Calculated properties

r2SCAN run on CdZn7O8 in Pmm2, N substituting for O (site 1 of 5), 1 in 16 finished: lattice constant a = 3.259 Å, lattice constant b = 13.19 Å, lattice constant c = 4.561 Å, mean distance from the doped site to its 4 nearest neighbours = 1.949 Å, change in volume per atom = -0.076 %
r2SCAN run on B2 PdCu, Si substitutional on Cu (Si_Cu), 25% Si finished: lattice constant a = 2.977 Å, mean distance from the doped site to its 8 nearest neighbours = 2.578 Å, change in volume per atom = -0.259 %
r2SCAN run on Cd₂GeAs₄ in Pnma, Mo substitutional on Cd (Mo_Cd), 1 in 8 finished: lattice constant a = 6.986 Å, lattice constant b = 7.479 Å, lattice constant c = 12.80 Å, mean distance from the doped site to its 4 nearest neighbours = 2.583 Å, change in volume per atom = -3.911 %
r2SCAN run on CaZrO3 in R-3, F substituting for O, 1 in 18 finished: lattice constant a = 5.590 Å, lattice constant c = 15.25 Å, mean distance from the doped site to its 4 nearest neighbours = 2.383 Å, change in volume per atom = 0.722 %